formula  system  method  remark  result
free-standing ZrO2 slab (parent phase: monoclinic P21/c, orientation: (110), cation layers: 8)  with 1 × (O added as a peroxide) on each face per 39 Å² cell  r2SCAN+rVV10  not checked against measurements  average bond length of 3-fold coordinated surface O 2.13 Å; mean QTAIM charge of surface O with 3 nearest-neighbour cations -1.30 e; mean bond length of peroxide O bound to 2 cations (at the surface) 2.22 Å; mean Bader charge of peroxide O bound to 2 cations (at the surface) -0.69 e
free-standing Hf0.5Zr0.5O2 slab (parent phase: monoclinic P21/c, orientation: (-101), cation layers: 8)  Hf and Zr in alternate planes, with 3 H2O taken up on each face per 35 Å² cell  r2SCAN+rVV10  not checked against measurements  average bond length of 3-fold coordinated surface O 2.09 Å; mean QTAIM charge of surface O with 3 nearest-neighbour cations -1.30 e; mean surface M–(μ_1-OH) distance 2.11 Å; mean Bader charge qB of surface OH ligands bound to 1 metal centre -0.68 e; average M–OH bond length for surface OH coordinated to 2 cations 2.13 Å; Bader group charge averaged over surface OH species with 2-fold cation coordination -0.68 e
polar o-phase (Pca21) HfO2 (011) film with 8 layers of metal ions and vacuum on both sides  polar axis c, with 5 H2O taken up on each face per 37 Å² cell  r2SCAN+rVV10  not checked against measurements  average M–O_3c bond length on the negative polar face 2.06 Å; mean Bader charge on O atoms coordinated to 3 cations on the negatively poled surface -1.28 e; mean bond length ⟨d⟩ between OH and its 1 cation neighbour on the face with negative bound charge 2.06 Å; mean q_Bader of OH bound to 1 cation (P− surface) -0.66 e; ⟨d(M–OH)⟩ for μ_2-OH on the P− face 2.15 Å; Bader charge averaged over OH species bonded to 2 cations at the surface with negative bound charge -0.70 e